Hf3ZrNb4N8 (P-6m2)
functional: DFT (PBE)
electronic density of states near the Fermi level (within about 0.4 eV): 0.355 states/eV per atom